Crystal, Symmetry, Case, Functional, Result
NbV5Ta, #2, at 5 GPa, HSE06 hybrid DFT, "near-Fermi-level density of states (DOS, window half-width ≈ 0.4 eV) 1.125 states/eV per atom"
Ni3Co2Si10, #71, -1.2% biaxial strain in the (001) plane, DFT-LDA, "near-Fermi-level density of states (DOS, window half-width ≈ 0.4 eV) 0.172 states/eV per atom"
Pt7GeSi6, P4/mmm, -, BEEF-vdW, "near-Fermi-level density of states (DOS, window half-width ≈ 0.4 eV) 0.373 states/eV per atom"
Pu3Sn, P4mm, +1% biaxial strain in the (100) plane, DFT (PBEsol), "near-Fermi-level density of states (DOS, window half-width ≈ 0.4 eV) 3.320 states/eV per atom; ΔE vs. the undeformed cell 1.422 meV atom⁻¹; average in-plane normal stress (+ tensile, − compressive) 0.907 GPa"
Co8Fe4GaSi3, Pm-3m, -, r2SCAN-L, "near-Fermi-level density of states (DOS, window half-width ≈ 0.4 eV) 0.661 states/eV per atom; spin polarisation of the electronic states near the Fermi level -46.37 %; highest spin moment of any atom 2.929 μB"
Ta4ReTe10, Cm, -2% biaxial strain in the (001) plane, HSE06 hybrid DFT, "near-Fermi-level density of states (DOS, window half-width ≈ 0.4 eV) 0.348 states/eV per atom"
SiSbTe3, #8, Cm order with 33% unlike pairs, OFR2, "near-Fermi-level density of states (DOS, window half-width ≈ 0.4 eV) 0.425 states/eV per atom"
SnIn3Au3Co, #25, spins ferromagnetic, DFT (PBEsol), "near-Fermi-level density of states (DOS, window half-width ≈ 0.4 eV) 0.547 states/eV per atom; spin polarisation of the electronic states near the Fermi level -25.08 %; highest spin moment of any atom 0.771 μB"